Simulation summary

crystal; system; theory; remark; segregation energy from the film's middle (negative if favorable) [eV per Hf]
a free-standing (0001) film of 6 cation layers cut from hexagonal (P-3m1) La2O3; indexed on a 3.9 × 3.9 × 6.1 Å cell, 2×2 cell, bare, doped with 1 Hf for La and 1 N for O per 53 Å² cell, dopants in the second cation layer; r2SCAN+rVV10; this method missed its lab check; -0.303